Computed values

Compound & Space group & Theory & Calculated Kane energy of the transition across the least direct gap [eV] \\
\hline
Sr2La2O5 & Cmce & r²SCAN & 0.11 \\
Y$_{4}$Ti$_{3}$SnO$_{14}$ & R-3m & r²SCAN & 1.47 \\